Simulation summary

Task: estimate the r2SCAN+SOC result for monoclinic PbSCl (No. 12).
Answer: valence-band spin splitting 0.00 meV, coefficient α of the SOC-induced valence-band spin splitting 0.00 eV Å, spin splitting ΔCB 0.00 meV and CB spin-splitting coefficient α 0.00 eV Å

Task: estimate the r2SCAN+SOC result for monoclinic Y(NO3)3 (yttrium(III) nitrate) (No. 14).
Answer: valence-band spin splitting 0.00 meV, coefficient α of the SOC-induced valence-band spin splitting 0.00 eV Å, spin splitting ΔCB 0.00 meV and CB spin-splitting coefficient α 0.00 eV Å

Task: estimate the r2SCAN+SOC result for rhombohedral ordered Cs2K0.5Li0.5GaF6 (No. 166).
Answer: valence-band spin splitting 0.00 meV, coefficient α of the SOC-induced valence-band spin splitting 0.00 eV Å, spin splitting ΔCB 0.00 meV and CB spin-splitting coefficient α 0.00 eV Å

Q: What does r2SCAN+SOC give for SiSe2 (P21/c)?
A: The valence-band spin splitting is 0.00 meV, the coefficient α of the SOC-induced valence-band spin splitting is 0.00 eV Å, the spin splitting ΔCB is 0.00 meV and the CB spin-splitting coefficient α is 0.00 eV Å.